compound  symmetry  system  theory  remark  result
Al3Ir  P6_3/mmc, no. 194  (01-12) cleavage, structure type Na3As, layer spacing d = 0.89 Å at the cleavage plane, two Ir–Al-terminated surfaces  r2SCAN+rVV10 on r2SCAN geometries  not checked against measurements  relaxed work of separation (both faces together, in the 1×1 cell) 3.31 J/m²; rigid work of separation (both faces together, unrelaxed) 4.02 J/m²; peak traction (in rigid separation, estimated at r2SCAN's peak opening) 26.9 GPa
monoclinic ZrO2  P21/c  Ir on Zr's site, net spin 4 μB at charge +3 and 3 μB at charge +2  HSE06  the spin is unsure; the host also self-traps holes; such energies were too low in their lab check  vertical photoionization energy (hole release from charge +3) 1.48 eV